Computed values

[optB88-vdW//r2SCAN+rVV10] bare Ru(0001), reaction [C2H3O2]* + Hf(NO3)4 → NO3* + [C2H3O2]Hf(NO3)3* at a full inhibitor layer of acetic acid (bound by AcOH → C2H3O2* + ½ H2; 7.6 per nm²), 1.57 nm² cell (remark: not checked against measurements; an inhibitor lifts off the surface, over an unknown barrier; an unconfirmed saddle; the adsorbed precursor is ionized, so this holds only at about one per cell): barrier height measured from the adsorbed state = 0.73 eV
[scalar-relativistic MP2] Al–Br pair (neutral atoms, isolated), lowest state found, E(AB) − E(A) − E(B) (remark: not checked against measurements): E_int at R = 0.2 Å = 8662.6 eV, E_int at R = 0.25 Å = 5420.1 eV, E_int at R = 0.3 Å = 3534.8 eV, E_int at R = 0.35 Å = 2399.0 eV, E_int at R = 0.4 Å = 1696.8 eV, E_int at R = 0.45 Å = 1245.6 eV
[RPA@PBEsol//r2SCAN+rVV10] H₂O on alpha-cristobalite SiO₂(101) bearing 4.9 surface Si-CH₃ groups per nm², not dissociated, surface concentration 0.61E14 cm-2 (remark: not checked against measurements): E_slab+ads − E_slab − E_ads,free = -0.24 eV
[ωB97M-V//ωB97X-D3(BJ)] gas-phase ion-pair formation e⁻ + MoMeF4 → MoMeF3⁺ + F⁻ + e⁻ (remark: not checked against measurements): thermodynamic threshold energy at 0 K = 9.53 eV
[PBEsol ΔSCF on r2SCAN geometries] diamond cubic Si [Fd-3m], Al on Si's site next to As on Si's site, charge 0, atom: Si with 3 Si at 2.34 to 2.35 Å and 1 Al at 2.41 Å, 2.4 Å from the defect (remark: such values missed their lab check; one k-point can split like atoms by about 0.3 eV; the frozen core may make Si's shifts 10 to 20% too large): Si 2p core-level shift relative to the perfect crystal = -0.48 eV
[B2GP-PLYP-D3(BJ)//ωB97X-D3(BJ)] gas-phase dissociation AuMe → Au + CH3 (remark: not checked against measurements): BDE(0 K) = 2.63 eV
[B3LYP-D4/C-PCM] SiF₃-OSiH₃ cluster model of SiO₂ in the second intermediate state of silicon–oxygen bond scission by HF₂⁻ in water, 3 further explicit waters, etchant at 1 mol/L, associative path; at this point: adduct: distance between the central Si and the leaving O = 1.797 Å
[r²SCAN] Σ43 (761)[-111] symmetric tilt grain boundary in fcc Al (remark: this method missed its lab check): grain boundary energy = 0.514 J/m², interface excess volume per area = 0.32 Å